Calculated properties

With B3LYP-D4/C-PCM with no outer waters, we obtain for [Ga(C3H2O4)(H2O)4]⁺(aq) (octahedral, singlet, ligand bound by 2 carboxyl O; ligand, in any protonation state: malonate) a shortest distance from Ga to a coordinated carboxyl O atom of 1.914 angstrom, a length of the longest gallium–carboxyl oxygen bond of 1.920 angstrom, a shortest Ga–Ow bond distance of 2.028 angstrom and a length of the longest gallium–water bond of 2.044 angstrom.